Calculated properties

Crystal	System	Functional	Remark	Initial-state O 1s binding-energy shift (relative to its element's mean in the defect-free film) [eV]	Initial-state O 1s binding-energy shift (relative to the same atom without the defect) [eV]
non-crystalline InGaZnO4 formed by cooling at 3 kelvin per picosecond	O atom (neighbours Ga at 1.81 Å (which has 4 O), In at 2.13 Å (6 O), In at 2.20 Å (5 O), In at 2.63 Å (5 O); 2.5 Å from the defect) at an O vacancy (charge 0; the missing O was bonded to 2 In and 1 Ga; nearest metals Ga at 1.5 Å, In at 1.8 Å, In at 2.4 Å, Zn at 3.2 Å and Zn at 3.2 Å)	r2SCAN	not checked against measurements; a learned potential made the glass; with the core hole its sign may differ	0.29	0.39